According to r2SCAN+rVV10 shifted to the HSE06 gap, trigonal Ga5AgBa7Se15 [P31c, No. 159] has a RI at 589 nm (polarization ⊥ c) of 2.56 and a real part of the refractive index for E ∥ c at 589 nm of 2.59.